Computed values

cubic IrAsSe (P213) | DD-RSH-CAM | calculated band-gap energy 1.9 eV
trigonal In2GaAsSb2 (P3m1), (0001) in-plane biaxial strain of +1.5%, no out-of-plane cell relaxation | HSEsol | calculated band-gap energy 0.0 eV
tetragonal ScZrGa (P4/nmm) | mBEEF | calculated band-gap energy 0.0 eV
rhombohedral Rb2I2BrCl3 (R3m) | HISS | calculated band-gap energy 3.5 eV
tetragonal PdCu2In (P4/mmm) | PBEsol+SOC | calculated band-gap energy 0.0 eV
KLaTl2I6 (R3) | PBEsol+D3(BJ) | calculated band-gap energy 2.8 eV
K2Pt (Fm-3m) | PBE0 | calculated band-gap energy 2.8 eV
NaClF (I4/mmm) | DD-r²SCANH | calculated band-gap energy 5.9 eV
hexagonal YHBr2 (P63/mmc) | r²SCAN+rVV10 | calculated band-gap energy 4.0 eV
monoclinic Pb2Sn2TeS2Se (Cm) | DFT-LDA | calculated band-gap energy 0.2 eV
monoclinic Fr2Au6Se3S (Cm) | RS-DDH | calculated band-gap energy 2.7 eV
rhombohedral Mg3Hg2Te5 (R3m) | HSEsol | calculated band-gap energy 1.2 eV
tetragonal ScAlN2 (P4/mmm), under 4 GPa pressure | HSE06 hybrid DFT | calculated band-gap energy 1.8 eV
tetragonal Cu2MnSiSe4 (I-42m), (001) in-plane biaxial strain of +1.6%, no out-of-plane cell relaxation | HSE06 hybrid DFT | calculated band-gap energy 1.7 eV
tetragonal TiRuCu (I4mm) | r2SCAN meta-GGA | calculated band-gap energy 0.0 eV
tetragonal HfGeO4 (I-4m2) | revTPSS | calculated band-gap energy 3.2 eV